a-InGaZnO₄, O atom (neighbours Ga at 1.87 Å (which has 4 O), Ga at 1.92 Å (4 O), In at 2.11 Å (5 O); 2.56 Å from the defect) at an O vacancy (charge +2; the missing O was bonded to 2 In and 2 Ga; nearest metals Ga at 2.2 Å, In at 2.3 Å, Ga at 2.3 Å, In at 2.7 Å and Zn at 3.0 Å), 1 eV line broadening, absolute energy scale set by the measured peak of ZnO by r²SCAN with half a core hole (remark: not checked against measurements; a learned potential made the glass; includes a lasting rearrangement of the glass) → oxygen K-edge photoabsorption cross section at peak 1 of 4 0.90 Mb, O K-edge absorption cross section at the 2nd of 4 peaks 0.86 Mb, photoabsorption cross-section σ at the 3rd of 4 O K-edge peaks 1.00 Mb, σ_abs at the 4th of 4 O K-edge maxima 0.73 Mb
amorphous In-Ga-Zn-O (In:Ga:Zn = 5:1:3), O atom (neighbours Ga at 1.89 Å (which has 4 O), Zn at 2.10 Å (4 O), In at 2.24 Å (6 O), In at 2.27 Å (6 O)), sample 3, generated by quenching, no defect introduced, smeared by 1 eV, energy axis anchored to the peak position measured for ZnO by r²SCAN with a full core hole (remark: not checked against measurements; a learned potential made the glass) → oxygen K-edge photoabsorption cross section at peak 1 of 2 1.11 Mb, O K-edge absorption cross section at the 2nd of 2 peaks 0.88 Mb
indium gallium oxide (amorphous, 1 In per 1 Ga), O atom (neighbours In at 2.07 Å (which has 5 O), In at 2.07 Å (6 O), In at 2.08 Å (6 O)), sample 2, generated by quenching, no defect introduced, smeared by 1 eV, energy axis anchored to the peak position measured for ZnO by r²SCAN with a full core hole (remark: not checked against measurements; a learned potential made the glass) → oxygen K-edge photoabsorption cross section at peak 1 of 3 1.06 Mb, O K-edge absorption cross section at the 2nd of 3 peaks 0.97 Mb, photoabsorption cross-section σ at the 3rd of 3 O K-edge peaks 0.31 Mb
amorphous In-Ga-Zn-O (In:Ga:Zn = 1:3:2), O atom (neighbours Ga at 1.85 Å (which has 4 O), Zn at 1.92 Å (4 O), Zn at 1.93 Å (4 O)), sample 2, generated by quenching, no defect introduced, smeared by 1 eV, energy axis anchored to the peak position measured for ZnO by r²SCAN with half a core hole (remark: not checked against measurements; a learned potential made the glass) → oxygen K-edge photoabsorption cross section at peak 1 of 3 1.15 Mb, O K-edge absorption cross section at the 2nd of 3 peaks 0.99 Mb, photoabsorption cross-section σ at the 3rd of 3 O K-edge peaks 0.77 Mb
amorphous In-Ga-Zn-O (In:Ga:Zn = 5:1:6), O atom (neighbours Zn at 1.97 Å (which has 4 O), Zn at 2.06 Å (5 O), In at 2.09 Å (6 O)), sample 3, generated by quenching, no defect introduced, smeared by 1 eV, energy axis anchored to the peak position measured for ZnO by LAK with a full core hole on r²SCAN geometries (remark: not checked against measurements; a learned potential made the glass) → oxygen K-edge photoabsorption cross section at peak 1 of 5 0.86 Mb, O K-edge absorption cross section at the 2nd of 5 peaks 0.94 Mb, photoabsorption cross-section σ at the 3rd of 5 O K-edge peaks 0.63 Mb, σ_abs at the 4th of 5 O K-edge maxima 0.43 Mb, σ_abs at the 5th of 5 O K-edge maxima 0.37 Mb
amorphous In-Ga-Zn oxide (In:Ga:Zn = 1:1:2), O atom (neighbours Ga at 1.89 Å (which has 4 O), Zn at 1.99 Å (4 O), In at 2.07 Å (5 O), Zn at 2.29 Å (5 O)), defect-free, quenched sample 1, 1 eV broadening, energy scale calibrated to ZnO's measured peak by r²SCAN with a full core hole (remark: not checked against measurements; a learned potential made the glass) → oxygen K-edge photoabsorption cross section at peak 1 of 4 0.70 Mb, O K-edge absorption cross section at the 2nd of 4 peaks 0.89 Mb, photoabsorption cross-section σ at the 3rd of 4 O K-edge peaks 1.12 Mb, σ_abs at the 4th of 4 O K-edge maxima 0.51 Mb
amorphous In-Ga-Zn-O (In:Ga:Zn = 3:1:1), O atom (neighbours In at 2.07 Å (which has 5 O), In at 2.10 Å (5 O), In at 2.24 Å (6 O), In at 2.33 Å (6 O)), sample 1, generated by quenching, no defect introduced, smeared by 1 eV, energy axis anchored to the peak position measured for ZnO by r²SCAN with half a core hole (remark: not checked against measurements; a learned potential made the glass) → oxygen K-edge photoabsorption cross section at peak 1 of 3 1.24 Mb, O K-edge absorption cross section at the 2nd of 3 peaks 0.78 Mb, photoabsorption cross-section σ at the 3rd of 3 O K-edge peaks 0.66 Mb
amorphous In-Ga-Zn-O (In:Ga:Zn = 2:1:1), O atom (of a hydroxyl; neighbours In at 2.20 Å (which has 5 O), In at 2.27 Å (6 O), In at 2.42 Å (6 O); H at 0.970 Å; 0.97 Å from the defect) at interstitial H (charge +1; as a hydroxyl; nearest metals In at 2.6 Å, In at 2.7 Å, In at 2.7 Å, Zn at 2.8 Å and Ga at 3.2 Å), 1 eV line broadening, absolute energy scale set by the measured peak of ZnO by r²SCAN with a full core hole (remark: not checked against measurements; a learned potential made the glass) → oxygen K-edge photoabsorption cross section at peak 1 of 2 1.41 Mb, O K-edge absorption cross section at the 2nd of 2 peaks 0.87 Mb
amorphous In-Ga-Zn-O (In:Ga:Zn = 2:1:2), O atom (neighbours Ga at 1.86 Å (which has 4 O), Ga at 1.92 Å (5 O), Zn at 1.97 Å (4 O)), sample 1, generated by quenching, no defect introduced, smeared by 1 eV, energy axis anchored to the peak position measured for ZnO by LAK with a full core hole on r²SCAN geometries (remark: not checked against measurements; a learned potential made the glass) → height of the only peak in the O K-edge absorption cross-section 1.26 Mb
amorphous In-Ga-Zn-O (In:Ga:Zn = 4:2:3), O atom (neighbours Zn at 1.98 Å (which has 4 O), Zn at 2.03 Å (4 O), In at 2.15 Å (5 O), In at 2.28 Å (4 O); 2.82 Å from the defect) at an O vacancy (charge 0; the missing O was bonded to 2 In and 2 Zn; nearest metals In at 2.1 Å, Zn at 2.1 Å, Zn at 2.6 Å, In at 3.2 Å and In at 3.5 Å), 1 eV line broadening, absolute energy scale set by the measured peak of ZnO by r²SCAN with half a core hole (remark: not checked against measurements; a learned potential made the glass; it may ionize in a larger cell; includes a lasting rearrangement of the glass) → oxygen K-edge photoabsorption cross section at peak 1 of 2 1.21 Mb, O K-edge absorption cross section at the 2nd of 2 peaks 0.93 Mb
amorphous In-Ga-Zn-O (In:Ga:Zn = 1:3:6), mean spectrum of 8 random O atoms, sample 4, generated by quenching, no defect introduced, smeared by 1 eV, energy axis anchored to the peak position measured for ZnO by r²SCAN with a full core hole (remark: not checked against measurements; a learned potential made the glass) → height of the only peak in the O K-edge absorption cross-section 0.93 Mb
a-Ga₂O₃, O atom (neighbours Ga at 1.78 Å (which has 5 O), Ga at 1.78 Å (4 O)), sample 2, generated by quenching, no defect introduced, smeared by 1 eV, energy axis anchored to the peak position measured for ZnO by r²SCAN with half a core hole (remark: not checked against measurements; a learned potential made the glass) → oxygen K-edge photoabsorption cross section at peak 1 of 3 0.70 Mb, O K-edge absorption cross section at the 2nd of 3 peaks 1.21 Mb, photoabsorption cross-section σ at the 3rd of 3 O K-edge peaks 0.61 Mb
indium gallium oxide (amorphous, 3 In per 1 Ga), O atom (neighbours Ga at 1.90 Å (which has 3 O), Ga at 2.14 Å (4 O), In at 2.19 Å (6 O), In at 2.37 Å (6 O); 2.61 Å from the defect) at an O vacancy (charge 0; the missing O was bonded to 1 In and 2 Ga; nearest metals Ga at 1.6 Å, Ga at 1.9 Å, In at 2.0 Å, Ga at 3.2 Å and In at 3.2 Å), 1 eV line broadening, absolute energy scale set by the measured peak of ZnO by r²SCAN with a full core hole (remark: not checked against measurements; a learned potential made the glass) → oxygen K-edge photoabsorption cross section at peak 1 of 2 0.87 Mb, O K-edge absorption cross section at the 2nd of 2 peaks 0.83 Mb